* chlorinated (-111) face of monoclinic-phase HfO2 with 2.3 singly coordinated and 6.9 bridging Cl ligands per nm², reaction Cl* + RuO4 → RuO4Cl* (bound by one of its O in the place of that Cl), 1.31 nm² of surface per supercell: optB88-vdW//r²SCAN+rVV10 (remark: not checked against measurements; includes the strain of a crowded layer) reaction energy (from the separated reactants to the adsorbed products) 0.50 eV